First-principles data

orthorhombic ordered Sn0.75Ge0.25O2 (space group Immm), n-type carriers by r2SCAN + SOC -> S (900 K, doping 1e+18 cm⁻³) -446 uV/K, S (900 K, doping 1e+19 cm⁻³) -253 uV/K, S (900 K, doping 1e+20 cm⁻³) -95 uV/K
trigonal ordered MoSe0.5S1.5 (space group P3m1), n-type carriers by r2SCAN + SOC (remark: The undoped crystal's own electrons and holes change the coefficient by 10 μV/K or more up to 10¹⁹ per cm³ at 900 K, and the second set's often at heavier doping and lower temperature too. Those values hang on the gap, and on giving electrons and holes the same relaxation time. r2SCAN usually makes a gap too narrow. HSE06 gives these bands a gap of 1.16 eV) -> S (900 K, doping 1e+18 cm⁻³) -324 uV/K, S (900 K, doping 1e+19 cm⁻³) -486 uV/K, S (900 K, doping 1e+20 cm⁻³) -305 uV/K, S (900 K, doping 1e+21 cm⁻³) -141 uV/K
cubic MoZn7 (space group Fm-3m), n-type carriers by r2SCAN + SOC (remark: The undoped crystal's own electrons and holes change the coefficient by 10 μV/K or more up to 10²¹ per cm³ at 300 K, up to 10²¹ at 600 K and up to 10²¹ at 900 K, and the second set's often at heavier doping and lower temperature too. Those values, of which some even have their sign reversed, hang on the overlap, and on giving electrons and holes the same relaxation time. HSE06 gives these bands no gap) -> S (900 K, doping 1e+18 cm⁻³) 4 uV/K, S (900 K, doping 1e+19 cm⁻³) 4 uV/K, S (900 K, doping 1e+20 cm⁻³) 4 uV/K, S (900 K, doping 1e+21 cm⁻³) 4 uV/K
HfTi2Ni2Pd2As4 (space group Pm), holes by HSE06 + SOC -> S (900 K, doping 1e+18 cm⁻³) -2 uV/K, S (900 K, doping 1e+19 cm⁻³) -1 uV/K, S (900 K, doping 1e+20 cm⁻³) 8 uV/K, S (900 K, doping 1e+21 cm⁻³) 52 uV/K